Calculated properties

At the DFT (PBEsol) level, WMoRuCo5 (space group Amm2) shows a DOS within ~0.4 eV of EF of 0.904 states/eV per atom. At the DFT (r2SCAN) level, Ag3GeS4 (space group Pmn2_1) (under uniaxial strain of +2% in the [001] direction) shows a DOS within ~0.4 eV of EF of 0.584 states/eV per atom, a strain energy of 1.601 meV atom⁻¹ and a σ (uniaxial, tension positive) of 1.189 GPa. At the DFT (LDA) level, In8Se3 (space group R-3m) shows a DOS within ~0.4 eV of EF of 0.403 states/eV per atom. According to DFT (r2SCAN), Pt2NiAl3 (space group I-42d) has a DOS within ~0.4 eV of EF of 0.532 states/eV per atom and a ΔE vs. P-4m2 order of 8.674 meV atom⁻¹.